Task: estimate the r2SCAN result for an O atom (bonded to 4 Zn; 3.06 Å from the defect) at an O vacancy (charge +2; the missing O was bonded to 2 Ga and 1 Zn; nearest metals Zn at 2.3 Å, Ga at 2.9 Å, Ga at 2.9 Å, Zn at 3.0 Å and Zn at 3.2 Å) in amorphous Ga-Zn mixed oxide with a molar Ga-to-Zn ratio of 1:5 (remark: such values missed their lab check; a learned potential made the glass; includes a lasting rearrangement of the glass).
Answer: quadrupole coupling C_Q of ¹⁷O 2.48 MHz and field-gradient asymmetry η 0.71

Q: What does ωB97X-D3(BJ) give for the encounter complex of the gas-phase protolysis Hf(N(CH3)2)4 + H2O2 → Hf(N(CH3)2)3(OOH) + HN(CH3)2 (multiplicity: singlet)?
A: The entropy at 298 K and 1 bar relative to the separated reactants is -170.7 J/(mol K) and the total Hirshfeld charge on the first reactant's atoms is -0.01 e.

Task: estimate the r²SCAN+rVV10 result for the band of the N-H stretch of NH bonded to two Si (one mode per cell) at the reacting site after the step N-H* + HfBr4 → N-HfBr3* + HBr on β-Si3N4(0001) covered with NH2 (6.0 nm⁻²) and NH (6.0 nm⁻²) (slab model with a cell area of 1.5 nm²) (remark: the product may have lower forms).
Answer: mean length of the stretching bonds 1.013 Å and Cartesian force constant between the bond's two atoms (along the bond) 41.0 eV/Å²

Task: estimate the optB86b-vdW on r²SCAN geometries result for Pt diffusion via vacancies in Ti2CN in I41/amd (ordered alloy, substitutional on the Ti site, paired with a Ti vacancy) (remark: the same calculation in r2SCAN missed its lab check).
Answer: activation energy of diffusion at a fixed vacancy concentration 3.30 eV